Computed values

1. In3B3P5As (space group P3m1), Ga substituting for B (next to 3 As and 1 P), 1 in 9: HISS (remark: doubtful: the average over energy may be far from the value at the Fermi level itself, and can even change the other way) density of states within about 0.4 eV of the Fermi energy 0.010 states/eV per atom
2. Ir-Au compound Ir5Au (space group P2/m, #10): vdW-DF-C09 density of states within about 0.4 eV of the Fermi energy 1.232 states/eV per atom